First-principles data

With PBEsol+DMFT, we obtain for Ni6SiC2F6 (P-31m) a calculated VBM–CBM gap of 0.2 eV.
With LDA, we obtain for hcp metallic rhodium (remark: doubtful) an average Fermi velocity of 3.971 10⁵ m/s.